DFT results

compound & space group & system & theory & theoretical electronic band gap [eV] \\
\hline
Cd1 Cl4 Fe1 & C2/m, monoclinic & two-dimensional (2D) nanosheet, N = 2 layers & rev-vdW-DF2 & 0.00 \\